Computed values

[HSE06] germanium, substitutional tungsten impurity (W_Ge), uncharged, 2 unpaired e⁻ (remark: from a small supercell, whose images affect the defect strongly): on-site force constant of W (in any direction) = 15.7 eV/Å²